Compound & Symmetry & System & Functional & Surface energy [J/m²] \\
\hline
Zn$_{2}$Hg$_{3}$SeTe$_{4}$(010) & No. 8 & 4.5 Å film & PET-OMat-S+D3(BJ) (machine-learned potential) & 0.3 \\